First-principles data

## gaseous TiCl(NH3), name: amminechlorotitanium
ωB97X-D3(BJ) results
remark: a ground state's spin is unsure
zero-point energy: 1.043 eV
harmonic frequency of the softest vibrational mode: 58 1/cm
highest harmonic frequency: 3578 1/cm

## thermal ALD of CoSi on Co/Si-terminated CoSi(100) from Co(CH2CHCH2)(CO)3, then SiH3N(CH3)2, doses: 10 Pa for 2 s then 100 Pa for 10 s, with 5 s purges
a mean-field microkinetic model on r2SCAN+rVV10//rev-vdW-DF2 (worse than guessing on published processes) results
remark: this model missed its lab check; growth from the precursor alone may be false; the model has no sink for the precursor's carbon, so any that stays limits growth; the slab's lower magnetic state isn't used; no growth of CoSi, with solid C favoured; that may be false, as this functional puts deposition too far uphill; not yet steady; a gap in growth may be false, as a full layer can jam in the model
net Co loading per cycle at T = 200 °C: 0.015 atoms/nm²
net Si loading per cycle at T = 200 °C: 0.030 atoms/nm²

## Si_Al substitutional defect at the coincidence-site interface of NiAl(110) and Ta-terminated WC-structured TaN(0001), Γ = 1/1.51 atoms/nm², 13:20 interface supercell, twisted by 16.1°, TaN lattice strained 1.5% and -0.6%
r2SCAN results
remark: not checked against measurements; an idealized interface, with no sites tried inside the TaN; the host has moments that may be an artifact; the conductor would break within itself first
free surface segregation energy, bulk NiAl substitutional site → NiAl fracture surface (negative when surface-bound): -0.31 eV

## B atom adsorbed on Mo(110) at a F precoverage of 10.7 nm⁻², periodic surface cell of 1.12 square nanometres
rev-vdW-DF2 results
remark: the layer has a lower arrangement that the search missed
Bader net charge Q_ads: -0.83 e
ΔΦ_ads: 0.09 eV
highest harmonic vibrational frequency of the adsorbate: 832 1/cm